| Formula | Symmetry | System | Theory | Result |
|---|---|---|---|---|
| Cr<sub>3</sub>Pt<sub>12</sub>Al intermetallic | P4/mmm, #123 | - | PBEsol+SOC | theoretical band gap 0.00 eV |
| Co<sub>2</sub>AlPb<sub>2</sub> intermetallic | P-3m1, #164 | - | r2SCAN meta-GGA | DOS near E<sub>F</sub> (about ±0.2 eV) 0.886 states/eV per atom; arithmetic mean of the Voigt and Reuss shear moduli 13.30 GPa; Young's modulus E in the Hill approximation 36.66 GPa; c<sub>11</sub> 140.3 GPa; c<sub>12</sub> 55.55 GPa; c<sub>13</sub> 25.20 GPa |
| Co<sub>2</sub>NiRuAl<sub>4</sub> intermetallic | Pmm2, #25 | - | DFT (PBEsol) | formation enthalpy -0.65 eV/atom |
| MgC<sub>2</sub> (magnesium acetylide) | P4<sub>2</sub>/mnm, #136 | (110) in-plane biaxial strain of +0.75% | DFT (PBEsol) | strain energy E<sub>s</sub> 0.834 meV/atom; mean in-plane stress (negative in compression) 1.469 GPa |
| Mg<sub>2</sub>AgGaTe<sub>3</sub>Se | Cm, #8 | Cm-ordered, unlike-pair fraction 67% | PET-OMat-S (machine-learned potential) | volume 31.3 A^3/atom |
| Nb2Al | I4/mmm | on the lattice of Nb2In | r2SCAN meta-GGA | DOS near E<sub>F</sub> (about ±0.2 eV) 0.927 states/eV per atom; ⟨v<sub>F</sub>⟩ 3.200 10⁵ m/s; arithmetic mean of the Voigt and Reuss shear moduli 48.74 GPa; Young's modulus E in the Hill approximation 124.9 GPa; c<sub>11</sub> 150.4 GPa; c<sub>12</sub> 106.7 GPa |
| CsRbH2 | P4/mmm | - | AM05 | theoretical band gap 2.34 eV |
| barium bismuth selenide (Ba<sub>6</sub>Bi<sub>3</sub>Se<sub>2</sub>) | I4/mmm, #139 | - | MACE-MPA-0 (machine-learned potential) | formation enthalpy -1.19 eV/atom |